Simulation summary

hybrid DFT (HSE06) predicts that TaNbSnO₆ in Cm has a mean interatomic distance between niobium and its 6 nearest neighbouring atoms of 2.058 Å.
rVV10 predicts that NbVSe4 in C2/m has a mean interatomic distance between niobium and its 6 nearest neighbouring atoms of 2.620 Å and a mean interatomic distance between vanadium and its 6 nearest neighbouring atoms of 2.560 Å.
DFT (PBEsol) predicts that Ti₂TaNbSe₈ in Cm has a mean interatomic distance between niobium and its 6 nearest neighbouring atoms of 2.561 Å and a mean interatomic distance between tantalum and its 6 nearest neighbouring atoms of 2.551 Å.
HSE06+D3 predicts that NbCl₃Br in C2/m has a mean interatomic distance between niobium and its 6 nearest neighbouring atoms of 2.458 Å.
r²SCAN+D3(BJ) gives Nb2Sn3S7Se3 in Cm a mean interatomic distance between niobium and its 6 nearest neighbouring atoms of 2.523 Å.
DFT (r2SCAN) gives Ti₃NbCo₄Cu₂ in Amm2 a mean interatomic distance between niobium and its 6 nearest neighbouring atoms of 2.489 Å.